Q: What does rev-vdW-DF2 give for C at the coincidence interface of Cu(111) with two sheets of 2H-MoS2 (one solute atom per 1.04 nm², matched at 19:12 surface cells, rotated by 6.6°, MoS2 strained by -0.2% and -0.2%) (remark: the same calculation in r2SCAN missed its lab check; an idealized interface, with no sites tried inside the MoS2)?
A: The free-surface minus interface segregation energy per solute atom (Rice-Wang, negative = embrittling), with the solute on the Cu fracture surface is -0.04 eV.

Q: What does DFT-PBEsol give for yttrium at the Σ9 (221)[1-10] symmetric tilt grain boundary in fcc copper (one solute atom per 0.77 nm²) (remark: only its sign in r2SCAN was checked against measurements)?
A: The ΔW_sep per solute atom (Rice-Wang), solute at the most stable site of either fracture surface, negative for embrittlement is -0.59 eV.

Task: estimate the RPBE result for scandium at the coincidence-lattice interface of copper (111) with the (0001) face of β-phase Si3N4 (one solute atom per 0.50 nm², matched at 9:1 surface cells, rotated by 0°, Si3N4 strained by -0.3% and -0.3%) (remark: the same calculation in r2SCAN missed its lab check; an idealized interface, with no sites tried inside the Si3N4; the conductor would break within itself first; the fracture surfaces are metastable; includes a transfer of charge that parted faces wouldn't have).
Answer: change in Griffith work of interfacial separation per solute atom (Rice-Wang, negative if embrittling), solute on the Si3N4 fracture surface -0.55 eV

Task: estimate the RPBE result for Mo at the Rh(111)/bcc Ta(110) coincidence interface (one solute atom per 0.75 nm², matched at 6:5 surface cells, rotated by 19.5°, Ta strained by -0.4% and -2.4%) (remark: the same calculation in r2SCAN missed its lab check; an idealized interface, with no sites tried inside the Ta; the conductor would break within itself first).
Answer: free-surface minus interface segregation energy per solute atom (Rice-Wang, negative = embrittling), with the solute on the Rh fracture surface -0.45 eV

Task: estimate the RPBE result for Zr at the Σ5 (001) twist grain boundary in bcc Mo (one solute atom per 0.99 nm²) (remark: only its sign in r2SCAN was checked against measurements).
Answer: Rice-Wang change in work of separation per solute atom, solute left in its as-cleaved position (negative if embrittling) -0.46 eV

Q: What does RPBE give for Co on the Si site at the Σ11 (113)[1-10] symmetric tilt grain boundary in fluorite NiSi2 (one solute atom per 0.72 nm²) (remark: not checked against measurements; the cut leaves faces that lie above the crystal's plain ones)?
A: The Rice-Wang change in work of separation per solute atom, solute left in its as-cleaved position (negative if embrittling) is 1.34 eV.

Q: What does DFT-PBEsol give for Ta at the Σ5 symmetric tilt grain boundary with [001] tilt axis and (210) GB plane in bcc W (one solute atom per 0.90 nm²) (remark: only its sign in r2SCAN was checked against measurements)?
A: The Rice-Wang change in work of separation per solute atom, solute left in its as-cleaved position (negative if embrittling) is 0.06 eV.

Q: What does RPBE give for Ru at the coincidence interface of Rh(111) with N-terminated TiN(111) (one solute atom per 1.00 nm², matched at 16:13 surface cells, rotated by 13.9°, TiN strained by -0.4% and -0.4%) (remark: the same calculation in r2SCAN missed its lab check; an idealized interface, with no sites tried inside the TiN)?
A: The free-surface minus interface segregation energy per solute atom (Rice-Wang, negative = embrittling), with the solute on the Rh fracture surface is 0.00 eV.